[r2SCAN+rVV10] LaScNi₁₀ intermetallic in Pmmm, neutral Bᵢ, 24-atom cell, from the pure elements (remark: doubtful: it includes the strain energy of another functional's geometry): formation energy = 0.48 eV
[DFT (PBEsol)] Ag₂Cr₃TaS₈ (silver chromium tantalum sulfide) in P2/m, neutral Vac_S (next to 2 Ag and 3 Cr), 28-atom cell, from the pure elements (remark: not the ground state): formation energy = 1.87 eV
[SCAN+rVV10] GaAl4P2Sb3 in Imm2, neutral P vacancy, 30-atom cell, from the pure elements (remark: doubtful: it includes the strain energy of another functional's geometry): formation energy = 3.78 eV
[TM] CsRbAg2HfSe4 in P2, neutral Hf vacancy, 36-atom cell, from the pure elements (remark: doubtful: it includes the strain energy of another functional's geometry): formation energy = 6.70 eV
[r2SCAN meta-GGA] RuCo₂Cu intermetallic in I4̄m2, neutral Vac_Cu, 36-atom cell, from the pure elements: formation energy = 1.58 eV
[DFT (PBEsol)] CaY2AlO in P4/mmm, neutral Ca vacancy, 30-atom cell, from the pure elements: formation energy = 1.05 eV
[DFT (PBEsol)] WNi₂ intermetallic in Immm, neutral Vac_W, 27-atom cell, Ni-rich: formation energy = 2.21 eV
[DFT (PBEsol)] Zr₈C₃N₄ in C2/m, neutral C_N (site 2 of 3), 30-atom cell, from the pure elements: formation energy = 1.76 eV
[N12] CoGaB2O6 in R-3, neutral B vacancy, 40-atom cell, from the pure elements (remark: doubtful: it includes the strain energy of another functional's geometry): formation energy = 10.10 eV
[DFT-LDA] MgIn₂VO₆ (magnesium indium vanadium oxide) in R3, neutral Va_Mg, 40-atom cell, from the pure elements (remark: doubtful: it includes the strain energy of another functional's geometry): formation energy = 4.82 eV
[r2SCAN meta-GGA] Cd₃ZnS₃Te in P1, neutral Vac_Zn (next to 4 S), 32-atom cell, from the pure elements: formation energy = 3.89 eV
[DFT (PBEsol)] Ag₉Ga₂Sn intermetallic in P4/mmm, neutral Vac_Ag (site 4 of 4), 24-atom cell, from the pure elements (remark: doubtful): formation energy = 0.55 eV
[MACE-MPA-0 (machine-learned potential)] AgGeTaO₅ in C2/c, neutral Vac_Ge, 32-atom cell, from the pure elements: formation energy = 7.41 eV
[r2SCAN+rVV10] Cd8Se5Te3 in P3m1, neutral Se vacancy (site 5 of 5), 48-atom cell, from the pure elements (remark: doubtful: it includes the strain energy of another functional's geometry): formation energy = 3.26 eV
[r2SCAN meta-GGA] TiNbC₂ (titanium niobium carbide) in P4/mmm, neutral Bᵢ, 32-atom cell, from the pure elements: formation energy = 2.76 eV
[DFT (PBEsol)] MnFe₁₄Zn intermetallic in Cmmm, neutral Vac_Fe (site 4 of 6), 32-atom cell, from the pure elements: formation energy = 2.58 eV